DFT results

crystal  space group  method  result
RbKAg2Br4 (rubidium potassium silver bromide)  I222  r2SCAN+rVV10  4p orbital population per Rb atom (occupied states) 6.0; DOS-weighted average of E − E_VBM over occupied Rb 4p states -10.25 eV; 3p orbital population per K atom (occupied states) 6.0; DOS-weighted average of E − E_VBM over occupied K 3p states -13.25 eV; 4d orbital population per Ag atom (occupied states) 9.9; DOS-weighted average of E − E_VBM over occupied Ag 4d states -3.09 eV
Rb2Ac2PaS6 (rubidium actinium protactinium sulfide)  C2/m  r2SCAN+rVV10  4p orbital population per Rb atom (occupied states) 6.0; DOS-weighted average of E − E_VBM over occupied Rb 4p states -12.00 eV; 6d orbital population per Ac atom (occupied states) 1.7; 5f orbital population per Ac atom (occupied states) 0.4; DOS-weighted average of E − E_VBM over occupied Ac 5f states -3.08 eV; 6d orbital population per Pa atom (occupied states) 2.3
Tl3Cd2UTe6 (thallium cadmium uranium telluride)  C2/m  r2SCAN+rVV10  6s orbital population per Tl atom (occupied states) 1.9; DOS-weighted average of E − E_VBM over occupied Tl 6s states -4.70 eV; 6p orbital population per Tl atom (occupied states) 1.1; 4d orbital population per Cd atom (occupied states) 10; DOS-weighted average of E − E_VBM over occupied Cd 4d states -8.52 eV; 6d orbital population per U atom (occupied states) 2.6
ullmannite-type IrSSb  -  r2SCAN  3p orbital population per S atom (occupied states) 4.5; DOS-weighted average of E − E_VBM over occupied S 3p states -4.11 eV
Nd-Mg compound NdMg12  I4/mmm  r2SCAN  5d orbital population per Nd atom (occupied states) 3.0; occupied Nd 5d band center relative to the Fermi level -1.16 eV
LiMnPuO6 (lithium manganese plutonium oxide)  P-31c  r2SCAN+U  2p orbital population per O atom (occupied states) 4.6; DOS-weighted average of E − E_VBM over occupied O 2p states -2.58 eV
Ir2Zn3Ga  C2/c  r2SCAN  5d orbital population per Ir atom (occupied states) 8.4; occupied Ir 5d band center relative to the Fermi level -2.84 eV; 3d orbital population per Zn atom (occupied states) 10; occupied Zn 3d band center relative to the Fermi level -7.28 eV; 4s orbital population per Ga atom (occupied states) 1.4; occupied Ga 4s band center relative to the Fermi level -6.86 eV
dipotassium magnesium dicarbonate  R-3m  r2SCAN  3p orbital population per K atom (occupied states) 6.0; DOS-weighted average of E − E_VBM over occupied K 3p states -11.98 eV; 2p orbital population per C atom (occupied states) 1.4; DOS-weighted average of E − E_VBM over occupied C 2p states -6.27 eV; 2p orbital population per O atom (occupied states) 4.9; DOS-weighted average of E − E_VBM over occupied O 2p states -3.38 eV
Cr2ZrO7 (chromium zirconium oxide)  Pnnm  r2SCAN+U  3d orbital population per Cr atom (occupied states) 3.9; occupied Cr 3d band center relative to the Fermi level -5.10 eV; 4d orbital population per Zr atom (occupied states) 1.7; occupied Zr 4d band center relative to the Fermi level -4.98 eV; 2p orbital population per O atom (occupied states) 4.8; occupied O 2p band center relative to the Fermi level -4.20 eV
Cs3YF6  P21/c  r2SCAN  5p orbital population per Cs atom (occupied states) 5.9; DOS-weighted average of E − E_VBM over occupied Cs 5p states -4.52 eV; 4d orbital population per Y atom (occupied states) 1.0; DOS-weighted average of E − E_VBM over occupied Y 4d states -1.13 eV; 2p orbital population per F atom (occupied states) 5.7; DOS-weighted average of E − E_VBM over occupied F 2p states -0.58 eV
Cl3I4Nb3S  P3m1  r2SCAN+rVV10  4d orbital population per Nb atom (occupied states) 4.0; DOS-weighted average of E − E_VBM over occupied Nb 4d states -2.45 eV; 3p orbital population per S atom (occupied states) 4.3; DOS-weighted average of E − E_VBM over occupied S 3p states -3.14 eV; 5p orbital population per I atom (occupied states) 5.2; DOS-weighted average of E − E_VBM over occupied I 5p states -2.47 eV
Tb-Ni-Ga compound TbNiGa4  Cmcm  r2SCAN  4p orbital population per Ga atom (occupied states) 2.1; occupied Ga 4p band center relative to the Fermi level -3.76 eV
C14H20Cl4N2O4U  P-1  r2SCAN+rVV10  3p orbital population per Cl atom (occupied states) 5.5; DOS-weighted average of E − E_VBM over occupied Cl 3p states -1.25 eV
Mg-Sn-Bi compound Mg8Sn4Bi  Pm-3m  r2SCAN  5s orbital population per Sn atom (occupied states) 1.7; occupied Sn 5s band center relative to the Fermi level -7.91 eV; 5p orbital population per Sn atom (occupied states) 4.2; occupied Sn 5p band center relative to the Fermi level -2.84 eV; 6s orbital population per Bi atom (occupied states) 1.9; occupied Bi 6s band center relative to the Fermi level -11.38 eV
Ce3Pr2NdN6 (cerium praseodymium neodymium nitride)  C2/m  r2SCAN  5d orbital population per Ce atom (occupied states) 1.6; occupied Ce 5d band center relative to the Fermi level -2.87 eV; 4f orbital population per Ce atom (occupied states) 1.0; occupied Ce 4f band center relative to the Fermi level -1.13 eV; 5d orbital population per Pr atom (occupied states) 1.6; occupied Pr 5d band center relative to the Fermi level -2.57 eV
Mn-Pd-Au compound MnPd4Au2  P1  r2SCAN  3d orbital population per Mn atom (occupied states) 5.4; occupied Mn 3d band center relative to the Fermi level -3.14 eV; 4d orbital population per Pd atom (occupied states) 9.4; occupied Pd 4d band center relative to the Fermi level -2.35 eV; 5d orbital population per Au atom (occupied states) 9.7; occupied Au 5d band center relative to the Fermi level -4.33 eV